Calculated properties

According to PBEsol on r2SCAN geometries, a recoil event initiated on the oxygen sublattice of Al2O3 (corundum-type, 4-fold Al coordination, 190-atom cell, T = 0 K, single 32.6 eV recoil event along [1 -0.64 -0.36 -0.5], 54° from the vector to a bonded neighbor, aimed to pass 0.7 Å from the O atom 2.6 Å ahead) (remark: not checked against measurements) has a stored defect energy after relaxation of 10.60 eV.

According to DFT-r2SCAN, a recoiling Ge atom in SiGe (F-43m) (bonded to 4 Si, 144-atom cell at 0 K, kicked along [1 0.08 0.09], 55° from pointing at a bonded neighbour, on a line that passes 1.4 Å from the Si atom 4.4 Å ahead, one trajectory after a recoil of 20.6 eV) (remark: not checked against measurements) has a stored defect energy after relaxation of 6.86 eV.

According to RPBE on r2SCAN geometries, a recoil event initiated on the nitrogen sublattice of N4Si3 (β-Si3N4 structure, on a threefold axis, bonded to 3 Si, 182-atom cell at 0 K, kicked along [-0.73 0.22 0.51 1], 40° from pointing at a bonded neighbour, on a line that passes 0.4 Å from the Si atom 4.3 Å ahead, one trajectory after a recoil of 15.7 eV) (remark: not checked against measurements) has a stored defect energy after relaxation of 5.84 eV.